Simulation summary

crystal; space group; theory; nearest neighbours (Zn–Al) [Å]; nearest neighbours (Al–Al) [Å]; nearest neighbours (Ba–Al) [Å]
Al2ZnBa; R3m, No. 160; r2SCAN meta-GGA; 2.55; 2.76; 3.48